Computed values

TASK gives HfSn3S5Se3 (R3m, #160) a hole conductivity effective mass (directional harmonic mean) of 0.624 m_0.
GGA-PBEsol predicts that AgAlSiO4 (I-4, #82) (remark: doubtful) has a hole conductivity effective mass (directional harmonic mean) of 2.813 m_0.
HSEsol gives IrPt4 (I4/m) a theoretical energy band gap of 0.00 eV.
DFT-LDA predicts that Cd2Zn4SeS5 (P1, #1) (remark: doubtful: it includes the strain energy of another functional's geometry) has an E_form of -0.76 eV per atom.